Computed values

| compound | symmetry | case | theory | remark | result |
|---|---|---|---|---|---|
| cubic NiSi₂ | Fm-3m | oxygen hopping between interstitial positions, rate-limiting transition state for 3D diffusion, O with 3 Si and 1 Ni neighbors | r2SCAN meta-GGA | - | Bader charge of O -1.64 e; Bader volume of O 10.5 Å³ |
| hydroxylated m-ZrO₂(-111) at a bridging OH coverage of 4.5 nm⁻² | - | F atom (bonded to C, and to Zr of the surface) of intact adsorbed CHF3, surface concentration Γ = 0.75 nm⁻² | r²SCAN ΔSCF on r²SCAN+rVV10 geometries | not checked against measurements | core-level F 1s binding-energy shift (relative to F bonded to C in gaseous CHF3) -1.27 eV; initial-state part of the F 1s shift (relative to F bonded to C in gaseous CHF3) 0.50 eV; final-state (screening) part of the F 1s shift (relative to F bonded to C in gaseous CHF3) -1.77 eV |